Relaxed structures from a DFT study of the aqueous oxidation of the Si-H bond of Si(SiH3)3-H (a cluster model of silicon) by H2SO5; 3 further explicit waters, its parts already together, one-step oxidation

They can include metastable forms and fragments. Learned potentials proposed many of the starting structures.

The products' complex (18 H, 8 O, 1 S and 4 Si atoms, singlet), relaxed in B3LYP-D4 in a continuum of water:
31
pbc="F F F"
Si 2.448 1.618 2.317
Si 0.451 0.62 1.582
Si -1.438 1.907 2.116
Si 0.326 -1.623 2.299
H -0.269 0.777 -0.775
O 0.573 0.643 -0.163
O 0.036 1.304 -3.442
S -1.324 0.951 -3.068
O -1.589 -0.53 -3.537
O -1.469 0.934 -1.579
O -2.366 1.73 -3.701
O -0.308 -2.221 -2.107
O -1.888 -1.403 -0.023
O 2.122 -0.932 -1.399
H 2.445 1.632 3.802
H 3.61 0.825 1.837
H 2.562 3.008 1.807
H -2.683 1.248 1.651
H -1.464 2.032 3.596
H -1.328 3.257 1.505
H -1.026 -1.987 2.785
H 0.739 -2.515 1.188
H 1.286 -1.792 3.423
H 1.249 0.027 -0.65
H -2.101 -0.593 -0.524
H -1.024 -1.214 -3
H -0.824 -2.097 -1.274
H -2.741 -1.819 0.173
H 0.589 -1.884 -1.903
H 2.644 -0.506 -2.1
H 2.761 -1.397 -0.834
